Calculated properties

crystal	functional	work of separation [J/m²]	shortest distance across [Å]	interface dipole [eV]
Fm-3m SrSe(100) on I4/mmm Ba2HfS4(001)	r2SCAN+rVV10	0.418	3.13	0.156